{"formula": "Sr6BiAl(BO3)6", "sg": "R-3", "case": "(11-20) surface plane", "xc": "r2SCAN meta-GGA", "γ_surf [J/m²]": 1.0}
{"formula": "BaCaSi (barium calcium silicide)", "sg": "Pnma", "xc": "r2SCAN meta-GGA", "net spin moment [μB/atom]": 0.0}
{"formula": "Li3Co2Ga3", "sg": "P-62m", "xc": "r2SCAN meta-GGA", "mean atomic volume [Å³ per atom]": 14}
{"formula": "Hf-Ta-Al compound Hf2Ta2Al3", "sg": "P6/mmm", "case": "(11-20) surface plane", "xc": "r2SCAN meta-GGA", "work function Φ [eV]": 4.4}